Simulation summary

short-circuited W(110)/Pca2_1-HfO2(001)/W(110) heterostructure, 8 cation planes thick, bcc W strained to fit the film, abrupt single-domain model, polarization counted from cubic fluorite, with 1/2 H added for each outermost cation at its top interface, polarized away from the top interface, at the interface that the polarization points toward by r²SCAN+rVV10 (remark: not checked against measurements) => areal density of contacts from the film's O to the electrode's W 8.9 per nm², shortest length of contacts from the film's O to the electrode's W 2.02 Å, mean length of contacts from the film's O to the electrode's W 2.10 Å, areal density of contacts from the film's Hf to the electrode's W 30.6 per nm², shortest length of contacts from the film's Hf to the electrode's W 2.82 Å, mean length of contacts from the film's Hf to the electrode's W 3.28 Å